* reaction Cu(Cp)* + H* → Cu* + CpH* on Cu(111): r2SCAN+rVV10//rev-vdW-DF2 (remark: the same calculation in rev-vdW-DF2 missed its lab check; only an estimate, as no saddle converged) activation barrier from the separately adsorbed reactants 1.39 eV
* elementary step N2H4* + O* → NH2NH* + OH* on Ru(10-15): r2SCAN+rVV10//rev-vdW-DF2 (remark: the same calculation in rev-vdW-DF2 missed its lab check; the barrier may be too low, as DFT didn't follow the whole path) activation barrier from the separately adsorbed reactants 0.76 eV